Computed values

| crystal | space group | experimental value | method | result |
|---|---|---|---|---|
| Ca₂AsCl | C2/c | - | r²SCAN+rVV10 shifted to the HSE06 gap | refractive index extrapolated to infinite wavelength 2.36; optical permittivity ε_opt 5.58; n at 589 nm 2.66; double refraction at long wavelengths 0.064; birefringence (λ = 589 nm) 0.212; direct absorption onset at α = 1 μm⁻¹ 2.31 eV |
| KSn₂VF₈ | P1̄ | - | r²SCAN+U+rVV10 shifted to the HSE06 gap | refractive index extrapolated to infinite wavelength 1.68; optical permittivity ε_opt 2.83; n at 589 nm 1.71; double refraction at long wavelengths 0.131; birefringence (λ = 589 nm) 0.154; V_d 31 |
| SrP₃ | C2/m | - | r²SCAN shifted to the HSE06 gap | refractive index extrapolated to infinite wavelength 3.08; optical permittivity ε_opt 9.46; n at 589 nm 3.59; double refraction at long wavelengths 0.315; birefringence (λ = 589 nm) 0.399; direct absorption onset at α = 1 μm⁻¹ 1.25 eV |
| Cs₃Tl(SeO₄)₂ | P3̄m1 | - | r²SCAN shifted to the HSE06 gap | refractive index extrapolated to infinite wavelength 1.71; optical permittivity ε_opt 2.93; n at 589 nm 1.74; double refraction at long wavelengths 0.018; birefringence (λ = 589 nm) 0.019; V_d 42 |
| Li₅NiCl₈ | Cmmm | - | r²SCAN+U shifted to the HSE06 gap | refractive index extrapolated to infinite wavelength 1.99; optical permittivity ε_opt 3.96; n at 589 nm 1.43; double refraction at long wavelengths 0.265; birefringence (λ = 589 nm) 0.232; direct absorption onset at α = 1 μm⁻¹ 1.69 eV |
| CsPuWO6 | Imma | - | r²SCAN shifted to the HSE06 gap | refractive index extrapolated to infinite wavelength 2.20; optical permittivity ε_opt 4.83; n at 589 nm 2.34; double refraction at long wavelengths 0.134; birefringence (λ = 589 nm) 0.219; direct absorption onset at α = 1 μm⁻¹ 2.55 eV |
| CaPtH₂F₈ | C2/m | - | r²SCAN+rVV10 shifted to the HSE06 gap | refractive index extrapolated to infinite wavelength 1.54; optical permittivity ε_opt 2.37; n at 589 nm 1.55; double refraction at long wavelengths 0.102; birefringence (λ = 589 nm) 0.106; V_d 53 |
| ErS₂ | P2₁/c | - | r²SCAN shifted to the HSE06 gap | refractive index extrapolated to infinite wavelength 2.91; optical permittivity ε_opt 8.46; n at 589 nm 3.24; double refraction at long wavelengths 0.520; birefringence (λ = 589 nm) 0.849; direct absorption onset at α = 1 μm⁻¹ 2.71 eV |
| Rb₂KVI₆ | R3̄ | - | r²SCAN+U+rVV10 shifted to the HSE06 gap | refractive index extrapolated to infinite wavelength 1.95; optical permittivity ε_opt 3.80; n at 589 nm 2.27; double refraction at long wavelengths 0.011; birefringence (λ = 589 nm) 0.339; direct absorption onset at α = 1 μm⁻¹ 2.04 eV |
| RbSH | R3m | - | r²SCAN+rVV10 shifted to the HSE06 gap | refractive index extrapolated to infinite wavelength 1.69; optical permittivity ε_opt 2.85; n at 589 nm 1.72; double refraction at long wavelengths 0.001; birefringence (λ = 589 nm) 0.010; V_d 27 |
| Tl₂Ca(CO₃)₂ | R3̄m | - | r²SCAN+rVV10 shifted to the HSE06 gap | refractive index extrapolated to infinite wavelength 1.94; optical permittivity ε_opt 3.76; n at 589 nm 1.99; double refraction at long wavelengths 0.204; birefringence (λ = 589 nm) 0.224; V_d 26 |
| Ca₃Mn₃N₅ | P1̄ | - | r²SCAN shifted to the HSE06 gap | refractive index extrapolated to infinite wavelength 3.31; optical permittivity ε_opt 11.0; n at 589 nm 2.82; double refraction at long wavelengths 0.504; birefringence (λ = 589 nm) 1.664; direct absorption onset at α = 1 μm⁻¹ 1.35 eV |
| NiAl₂Br₈ | C2/c | - | r²SCAN+U+rVV10 shifted to the HSE06 gap | refractive index extrapolated to infinite wavelength 1.86; optical permittivity ε_opt 3.44; n at 589 nm 1.90; double refraction at long wavelengths 0.044; birefringence (λ = 589 nm) 0.053; V_d 25 |
| rutile NiF₂ | - | refractive index 1.56 | r²SCAN+U shifted to the HSE06 gap | refractive index extrapolated to infinite wavelength 1.55; optical permittivity ε_opt 2.41; n at 589 nm 1.57; double refraction at long wavelengths 0.026; birefringence (λ = 589 nm) 0.026; V_d 66 |
| Cs₃Br₂F | Cmcm | - | r²SCAN+rVV10 shifted to the HSE06 gap | refractive index extrapolated to infinite wavelength 1.63; optical permittivity ε_opt 2.66; n at 589 nm 1.65; double refraction at long wavelengths 0.002; birefringence (λ = 589 nm) 0.001; V_d 41 |
| CaRu(PO₄)₂ | C2/m | - | r²SCAN shifted to the HSE06 gap | refractive index extrapolated to infinite wavelength 1.92; optical permittivity ε_opt 3.68; n at 589 nm 2.01; double refraction at long wavelengths 0.062; birefringence (λ = 589 nm) 0.104; direct absorption onset at α = 1 μm⁻¹ 2.53 eV |
| LuBiO₃ | R3̄ | - | r²SCAN shifted to the HSE06 gap | refractive index extrapolated to infinite wavelength 2.23; optical permittivity ε_opt 4.99; n at 589 nm 2.31; double refraction at long wavelengths 0.024; birefringence (λ = 589 nm) 0.023; V_d 23 |
| half-Heusler HfPtGe | F4̄3m | - | r²SCAN shifted to the HSE06 gap | refractive index extrapolated to infinite wavelength 3.77; optical permittivity ε_opt 14.2; n at 589 nm 4.61; direct absorption onset at α = 1 μm⁻¹ 2.00 eV; theoretical absorption onset relative to the band gap 0.50 eV; direct absorption onset at α = 10 μm⁻¹ 2.42 eV |
| GaAlAsP | R3m | - | r²SCAN shifted to the HSE06 gap | refractive index extrapolated to infinite wavelength 2.92; optical permittivity ε_opt 8.52; n at 589 nm 3.23; double refraction at long wavelengths 0.016; birefringence (λ = 589 nm) 0.011; direct absorption onset at α = 1 μm⁻¹ 2.26 eV |
| TaOAt₂ | C2/m | - | r²SCAN+rVV10 shifted to the HSE06 gap | refractive index extrapolated to infinite wavelength 2.78; optical permittivity ε_opt 7.72; n at 589 nm 3.14; double refraction at long wavelengths 0.390; birefringence (λ = 589 nm) 0.522; direct absorption onset at α = 1 μm⁻¹ 1.56 eV |
| FrK₂Au₃Sb₂ | R3̄m | - | r²SCAN+rVV10 shifted to the HSE06 gap | refractive index extrapolated to infinite wavelength 3.10; optical permittivity ε_opt 9.61; n at 589 nm 4.48; double refraction at long wavelengths 0.016; birefringence (λ = 589 nm) 0.232; direct absorption onset at α = 1 μm⁻¹ 1.53 eV |
| C₁₄H₁₅BrN₂O | P2₁ | - | r²SCAN+rVV10 shifted to the HSE06 gap | refractive index extrapolated to infinite wavelength 1.72; optical permittivity ε_opt 2.94; n at 589 nm 1.75; double refraction at long wavelengths 0.126; birefringence (λ = 589 nm) 0.142; V_d 32 |
| Na₂PuSbSe₄ | P2/m | - | r²SCAN+rVV10 shifted to the HSE06 gap | refractive index extrapolated to infinite wavelength 2.80; optical permittivity ε_opt 7.83; n at 589 nm 3.12; double refraction at long wavelengths 0.319; birefringence (λ = 589 nm) 0.458; direct absorption onset at α = 1 μm⁻¹ 1.92 eV |
| Pr(SO₄)(OH) | P2₁/c | - | r²SCAN shifted to the HSE06 gap | refractive index extrapolated to infinite wavelength 1.73; optical permittivity ε_opt 2.98; n at 589 nm 1.74; double refraction at long wavelengths 0.017; birefringence (λ = 589 nm) 0.018; V_d 67 |